| Compound | Functional | Hopping barrier [eV] | Optical ionization energy [eV] |
|---|---|---|---|
| a hole in MgO at strains of −1% and +1% | VASP (tuned hybrid, single points) | 0.180 | 1.79 |